| Formula | Symmetry | measured | Theory | Remark | Result |
|---|---|---|---|---|---|
| TaSe | P2_1/m | - | r2SCAN+rVV10 | - | volumetric mass density 10.60 g/cm^3; formation energy ΔEcp relative to the most competing phases 24 meV atom⁻¹; energy of cohesion 6.25 eV/atom; total density of states (TDOS) at EF 0.39 per eV per atom |
| Ta3AgSi | C2 | - | r2SCAN | - | average volume per atom 17.1 Å³/atom |
| C2N2Se2 | P2_12_12_1 | - | r2SCAN+rVV10 | - | magnetization M 0.00 μ_B/atom |
| Mn3InAl5 | Cmcm | - | r2SCAN | - | volumetric mass density 4.58 g/cm^3; formation energy ΔEcp relative to the most competing phases 201 meV atom⁻¹; energy of cohesion 3.39 eV/atom; total density of states (TDOS) at EF 0.42 per eV per atom |
| NaMn2ScO4 | R-3m | - | r2SCAN+U | - | energy gain of the lowest magnetic state found (collinear or noncollinear) over the trial's own order 13.5 meV per magnetic atom; noncollinear stabilization energy with the crystal structure held fixed 17.7 meV per magnetic atom; relative spin angle θ for the closest neighbors that are not collinear 120 degrees; energy gain of noncollinear order over the lowest collinear state 13.5 meV per magnetic atom; energy gain of noncoplanar order over the lowest coplanar or collinear state 0.0 meV per magnetic atom; energy of the FM state above the lowest magnetic order (collinear or noncollinear) 150 meV per magnetic atom |
| Cu2NiSiO6 | R3 | - | r2SCAN+U | - | volumetric mass density 5.69 g/cm^3; formation energy ΔEcp relative to the most competing phases 150 meV atom⁻¹ |
| tetragonal FeS | - | density 4.3 g/cm³ (mackinawite, natural mineral, minor Ni, calculated from X-ray cell); FeS (phase not stated): cohesive energy 792 kJ/mol (heats of formation) | r2SCAN+rVV10 | - | volumetric mass density 3.97 g/cm^3; energy of cohesion 4.53 eV/atom |
| Ta2Ru3 | I4/mmm | - | r2SCAN | the magnetic order is undecided | highest magnetic moment on any atom 0.26 μB; spontaneous magnetization 0.07 T; unsigned degree of spin polarisation at EF 43 %; energy by which FM order is favored over the best competing order 1 meV per magnetic atom |